{"compound": "ordered In0.5Al0.5P0.5Sb0.5", "space_group": "No. 160", "system": "neutral phosphorus vacancy (next to 4 Al), 32-atom cell, from the pure elements", "method": "SOGGA", "remark": "doubtful: it includes the strain energy of another functional's geometry", "defect formation enthalpy ΔH_f [eV]": 3.03}
{"compound": "ordered GaP0.25As0.375Sb0.375", "space_group": "No. 6", "system": "neutral gallium-on-phosphorus antisite defect (site 1 of 2), 32-atom cell, from the pure elements", "method": "r2SCAN+SOC", "remark": "doubtful: it includes the strain energy of another functional's geometry", "defect formation enthalpy ΔH_f [eV]": 1.60}
{"compound": "SrTa2Nb2O6", "space_group": "No. 123", "system": "neutral oxygen vacancy (2-fold site), 33-atom cell, from the pure elements", "method": "PBEsol", "defect formation enthalpy ΔH_f [eV]": 5.38}
{"compound": "Hf2PdNi9", "space_group": "P4/mmm", "system": "neutral Ni vacancy (site 4 of 4), 48-atom cell, from the pure elements", "method": "r2SCAN+rVV10", "remark": "doubtful: it includes the strain energy of another functional's geometry", "defect formation enthalpy ΔH_f [eV]": 1.39}
{"compound": "YPd4P2", "space_group": "No. 136", "system": "neutral phosphorus vacancy, 28-atom cell, from the pure elements", "method": "MS0", "remark": "doubtful: it includes the strain energy of another functional's geometry", "defect formation enthalpy ΔH_f [eV]": 1.97}
{"compound": "NiAs-type NiPo", "system": "neutral polonium vacancy, 32-atom cell, Ni-rich", "method": "PBEsol", "defect formation enthalpy ΔH_f [eV]": 1.81}
{"compound": "TiMoNi2Al4", "space_group": "No. 25", "system": "neutral nickel-on-aluminum antisite defect (next to 6 Al, 4 Mo and 2 Ni), 32-atom cell, from the pure elements", "method": "r2SCAN", "defect formation enthalpy ΔH_f [eV]": 0.50}
{"compound": "Rb2NbCl6", "space_group": "No. 225", "system": "neutral niobium self-interstitial, 36-atom cell, from the pure elements", "method": "PET-MAD-S 1.6 (machine-learned potential)", "defect formation enthalpy ΔH_f [eV]": 2.70}
{"compound": "PdCuIn4", "space_group": "No. 97", "system": "neutral copper vacancy, 24-atom cell, from the pure elements", "method": "WC", "remark": "doubtful: it includes the strain energy of another functional's geometry", "defect formation enthalpy ΔH_f [eV]": 0.49}
{"compound": "ScAlGe", "space_group": "No. 129", "system": "neutral scandium self-interstitial, 24-atom cell, from the pure elements", "method": "PET-MAD-S 1.6 (machine-learned potential)", "defect formation enthalpy ΔH_f [eV]": 4.28}
{"compound": "Sr3Cu2Fe2As4", "space_group": "No. 164", "system": "neutral iron-on-copper antisite defect, 33-atom cell, from the pure elements", "method": "PBEsol", "defect formation enthalpy ΔH_f [eV]": 1.25}
{"compound": "Nb4Ru5Zn", "space_group": "P4/mmm", "system": "neutral Nb-on-Ru antisite (next to 8 Nb and 6 Ru), 40-atom cell, from the pure elements", "method": "r2SCAN+D3(BJ)-ATM", "defect formation enthalpy ΔH_f [eV]": -0.36}
{"compound": "Ti6Ge2Si", "space_group": "No. 157", "system": "neutral silicon vacancy, 54-atom cell, from the pure elements", "method": "r2SCAN+SOC", "remark": "doubtful: it includes the strain energy of another functional's geometry", "defect formation enthalpy ΔH_f [eV]": 3.04}
{"compound": "W2Mo2P5As3", "space_group": "Cm", "system": "neutral As vacancy (next to 2 Mo, 1 P and 1 W), 36-atom cell, from the pure elements", "method": "PET-OMat-S (machine-learned potential)", "defect formation enthalpy ΔH_f [eV]": 2.14}
{"compound": "CuGa5", "space_group": "I4/mcm", "system": "neutral Cu interstitial, 24-atom cell, Cu-rich", "method": "r2SCAN", "defect formation enthalpy ΔH_f [eV]": 0.58}
{"compound": "Hf6NbC7", "space_group": "R-3m", "system": "neutral Hf vacancy (site 3 of 3), 42-atom cell, from the pure elements", "method": "HSE06", "remark": "doubtful: it includes the strain energy of another functional's geometry", "defect formation enthalpy ΔH_f [eV]": 10.99}
{"compound": "laitakarite (Bi4Se2S)", "system": "neutral selenium-on-bismuth antisite defect (6-fold site), 28-atom cell, from the pure elements", "method": "r2SCAN+D3(BJ)", "defect formation enthalpy ΔH_f [eV]": 1.69}
{"compound": "Ag12CuIn3", "space_group": "No. 123", "system": "neutral oxygen in an interstitial position, 32-atom cell, from the pure elements", "method": "GAM", "remark": "doubtful: it includes the strain energy of another functional's geometry", "defect formation enthalpy ΔH_f [eV]": 0.77}
{"compound": "Ti6Ta2Mo", "space_group": "No. 147", "system": "neutral tantalum vacancy, 27-atom cell, from the pure elements", "method": "r2SCAN", "defect formation enthalpy ΔH_f [eV]": 1.58}
{"compound": "MgLaNO", "space_group": "No. 26", "system": "neutral oxygen vacancy, 32-atom cell, from the pure elements", "method": "BLYP", "remark": "doubtful: it includes the strain energy of another functional's geometry", "defect formation enthalpy ΔH_f [eV]": 6.20}
{"compound": "TiIr4Zn2Ga", "space_group": "P4/mmm", "system": "neutral Ga vacancy, 32-atom cell, from the pure elements", "method": "r2SCAN+SOC", "remark": "doubtful: it includes the strain energy of another functional's geometry", "defect formation enthalpy ΔH_f [eV]": 3.46}
{"compound": "Ca2IrAgC", "space_group": "No. 123", "system": "neutral iridium vacancy, 30-atom cell, from the pure elements", "method": "PET-MAD-S 1.6 (machine-learned potential)", "defect formation enthalpy ΔH_f [eV]": 3.76}
{"compound": "Hf4ZrS8Te2", "system": "neutral S vacancy (site 2 of 4) in a sheet, 30-atom cell, from the pure elements", "method": "HSE06", "defect formation enthalpy ΔH_f [eV]": 3.88}
{"compound": "ordered Hg0.375Zn0.625S", "space_group": "No. 6", "system": "neutral mercury-on-zinc antisite defect (site 2 of 5), 32-atom cell, from the pure elements", "method": "r2SCAN+D3(BJ)", "remark": "doubtful: it includes the strain energy of another functional's geometry", "defect formation enthalpy ΔH_f [eV]": 1.41}
{"compound": "U4Re7Si6", "space_group": "Im-3m", "system": "neutral U vacancy, 34-atom cell, from the pure elements", "method": "MACE-MPA-0 (machine-learned potential)", "defect formation enthalpy ΔH_f [eV]": 4.14}
{"compound": "Ba7BiSb2O2", "space_group": "No. 139", "system": "neutral oxygen vacancy, 24-atom cell, from the pure elements", "method": "HSE06", "remark": "doubtful: it includes the strain energy of another functional's geometry", "defect formation enthalpy ΔH_f [eV]": 6.28}
{"compound": "SrCaMgPAs", "space_group": "No. 36", "system": "neutral strontium-on-calcium antisite defect, 60-atom cell, from the pure elements", "method": "r2SCAN+rVV10", "defect formation enthalpy ΔH_f [eV]": 0.21}
{"compound": "Hf2MnIr", "space_group": "No. 225", "system": "neutral manganese vacancy, 32-atom cell, from the pure elements", "method": "r2SCAN", "defect formation enthalpy ΔH_f [eV]": 0.32}
{"compound": "Ge4SSe3", "space_group": "P21/m", "system": "neutral S-on-Se antisite (site 2 of 3), 32-atom cell, from the pure elements", "method": "PET-OMat-S (machine-learned potential)", "remark": "doubtful: it includes the strain energy of another functional's geometry", "defect formation enthalpy ΔH_f [eV]": -0.10}
{"compound": "Sr4Zn3Ga", "space_group": "Pmm2", "system": "neutral Ga vacancy, 32-atom cell, from the pure elements", "method": "PBEsol", "defect formation enthalpy ΔH_f [eV]": 1.21}
{"compound": "Ag2In", "space_group": "No. 62", "system": "neutral indium-on-silver antisite defect (site 1 of 2), 24-atom cell, Ag-rich", "method": "PBEsol", "defect formation enthalpy ΔH_f [eV]": 0.67}
{"compound": "Nb4Sn3", "space_group": "I4/mmm", "system": "neutral Sn vacancy (14-fold site), 35-atom cell, Nb-rich", "method": "MACE-MPA-0 (machine-learned potential)", "defect formation enthalpy ΔH_f [eV]": 1.52}